Simulation summary

gallium vanadium carbide (GaVC2) (P3m1) (under biaxial strain of +3.6% in the (0001) plane) was studied in DFT (PBEsol), where its average DOS within approximately ±0.2 eV of the Fermi level equals 0.309 states/eV per atom, its ΔE vs. the undeformed cell equals 32.34 meV per atom and its mean in-plane stress σ_∥ (positive = tensile) equals 12.34 GPa.
Within DFT (PBEsol), gallium aluminum nitride (GaAl2N3) (Immm) (uniaxially strained by -0.8% along [100]) is found to have a static ε_r of 24.7.